{"formula": "TiCd", "sg": "P4/nmm", "case": "(100) surface, 8.6 Å film", "xc": "DFT-r2SCAN", "work function [eV]": 3.9}
{"formula": "NiSn", "sg": "Pnma", "case": "(100) surface, 8.8 Å film", "xc": "r2SCAN+rVV10", "work function [eV]": 4.7}
{"formula": "ThRu2Ge2(100)", "sg": "No. 139", "case": "film thickness 6.4 Å", "xc": "r2SCAN+D3(BJ)+SOC", "work function [eV]": 4.2}
{"formula": "titanium (Ti)", "sg": "No. 225", "case": "(001) face, film thickness 10.1 Å", "experimental value": "Ti (P63/mmc): work function = 4.1 eV (photoelectric)", "xc": "revPBE", "work function [eV]": 3.8}